Simulation summary

When an O atom (bonded to 2 In, 1 Ga and 1 Zn; 3.15 Å from the defect) at an O vacancy (charge +2; the missing O was bonded to 1 In and 2 Ga; nearest metals Ga at 1.9 Å, Ga at 2.2 Å, In at 2.3 Å, Zn at 2.8 Å and Zn at 2.9 Å) in amorphous-phase InGaZnO₄ is calculated with r²SCAN (remark: such values missed their lab check; a learned potential made the glass), the ¹⁷O quadrupole coupling constant (C_Q) is -1.20 MHz and the asymmetry parameter of the nuclear quadrupole interaction is 0.26.